{"compound": "CdCa2O2I2", "space_group": "C2/m", "method": "HLE17", "onset of strong absorption (10 per μm) [eV]": 4.360, "reflectance at 589 nm [%]": 11.78, "refractive index at 589 nm": 2.045, "extinction coefficient at 589 nm": 0.000, "refractive index at 193 nm": 2.457, "extinction coefficient at 193 nm": 1.518}
{"compound": "Ga2Rh", "space_group": "P4/mmm", "method": "MACE-MPA-0 (machine-learned potential)", "lowest optical phonon at the zone centre (negative if imaginary) [cm⁻¹]": 78.42}
{"compound": "Re2Pt2Se5Te3", "space_group": "P3m1", "method": "rev-vdW-DF2", "lattice constant a [Å]": 3.555, "lattice constant c [Å]": 24.75, "density [g/cm³]": 9.444, "mean distance to the nearest neighbour [Å]": 2.609}
{"compound": "MoSi2", "space_group": "Pnma", "lab value": "MoSi2 (C11b, I4/mmm): refractive index 2.52 (single crystal, at 281.8 nm, in the basal plane, ellipsometry)", "method": "LAK", "reflectance at 589 nm [%]": 43.10, "refractive index at 589 nm": 4.646, "extinction coefficient at 589 nm": 0.885, "refractive index at 193 nm": 2.935, "extinction coefficient at 193 nm": 3.471}
{"compound": "GaInK2Sb2", "space_group": "Cm", "method": "PBEsol", "bulk modulus [GPa]": 23}
{"compound": "ZrTi4C4", "space_group": "I4/m", "method": "r2SCAN", "volume [Å³ per atom]": 12.0}
{"compound": "GdFe6Ge6", "space_group": "Cmcm", "method": "PBE+U", "lattice constant a [Å]": 8.205, "lattice constant b [Å]": 17.75, "lattice constant c [Å]": 5.124}
{"compound": "In3NiCo2", "space_group": "P4/mmm", "method": "PBEsol", "volume [Å³ per atom]": 14.7}
{"compound": "CdZrMg", "space_group": "P4/nmm", "method": "rSCAN", "energy of formation [eV per atom]": -0.12}
{"compound": "Al4Hf2Y", "space_group": "I4/mmm", "system": "+0.8% biaxial strain in the (001) plane", "method": "r2SCAN", "strain normal to the (001) plane [%]": -0.548}
{"compound": "Cd4SnSe4Te", "space_group": "R3m", "system": "+1.6% biaxial strain in the (0001) plane", "method": "r2SCAN", "lattice constant a [Å]": 4.184, "lattice constant c [Å]": 49.76, "density [g/cm³]": 6.680, "mean distance to the nearest neighbour [Å]": 2.899, "shortest distance from Se to its first shell of neighbours [Å]": 2.847, "longest distance from Se to its first shell of neighbours [Å]": 2.981}
{"compound": "Mg7CdS6Se2", "space_group": "P3m1", "system": "+3% biaxial strain in the (0001) plane", "method": "PBEsol", "hole mass (harmonic mean over directions) [m_e]": 0.708, "energy relative to the unstrained cell [meV/atom]": 12.02, "mean in-plane stress, positive in tension [GPa]": 2.699}
{"compound": "BiSn3Ni4Ba2", "space_group": "P-4m2", "method": "PBEsol", "density of states within about 0.2 eV of the Fermi level [states/eV per atom]": 0.691}
{"compound": "KGaGeO4", "space_group": "I-4", "system": "-1% uniaxial strain along [110]", "method": "PBEsol", "remark": "doubtful", "hole mass (harmonic mean over directions) [m_e]": 4.037}
{"compound": "TaAl2NaO6", "space_group": "R-3", "method": "SCAN", "remark": "doubtful", "hole mass (harmonic mean over directions) [m_e]": 2.421}
{"compound": "Cd2AgCu3Si2S8", "space_group": "C2", "method": "PBEsol", "energy of formation [eV per atom]": -0.52}